Formula, Space group, Functional, Result
CdPo(010), "Pnnm, #58", r2SCAN, surface energy γ 0.1 J m-2
CsCr2OsO6, P6322, r2SCAN+U, formation energy -1.9 eV/atom